Calculated properties

We ran r²SCAN with HSE06 band edges on a Mg-for-Cu substitution (Mg_Cu) in Cu2GaInS4 [No. 82] (site 2c at 0 0.5 0.25) and found that its (+1/0) level relative to the valence band maximum is 1.65 eV and its donor ionization energy (+1/0) is 0.02 eV. We ran r²SCAN+rVV10 on Ba2MgPt [No. 160] and found that its distance between the nearest magnesium and platinum atoms is 2.67 Å, its distance between the nearest barium and platinum atoms is 3.44 Å and its distance between the nearest barium and magnesium atoms is 3.45 Å.